We ran LDA on Al<sub>3</sub>P<sub>2</sub>As in No. 156 (biaxial ε<sub>∥</sub> = +0.8%, (0001) plane) and found that its hole mass (harmonic mean over directions) is 0.304 m_e, its energy relative to the unstrained cell is 1.513 meV/atom and its mean in-plane stress, positive in tension is 1.444 GPa.

We ran PBEsol on Lu<sub>4</sub>P<sub>2</sub>O<sub>3</sub> in No. 187 and found that its formation energy is -2.53 eV/atom.

We ran PET-OMat-S (machine-learned potential) on ordered PbTe<sub>0.5</sub>S<sub>0.5</sub> in No. 69 and found that its volume is 29.8 Å³/atom.

We ran rev-vdW-DF2 on MnCl<sub>2</sub> in No. 12 and found that its volume is 22.1 Å³/atom.